DFT results

| compound | symmetry | functional | ΔH_f [eV/atom] |
|---|---|---|---|
| Ti₅Sn₂ | No. 12 | r2SCAN | -0.33 |